IrSi in No. 62, hydrogen interstitial (H_i), another low site, H next to 3 Ir and 2 Si, 1.75 Å from the nearest ideal Ir site
functional: DFT (r2SCAN)
shortest H-Ir distance: 1.86 Å
shortest H-Si distance: 2.11 Å

Ir in No. 225, Al_Ir-H_i pair, 108-site supercell, 1.83 Å apart, sharing 3 host neighbours, H beside 3 Ir
functional: DFT (r2SCAN)
shortest H-Ir distance: 1.75 Å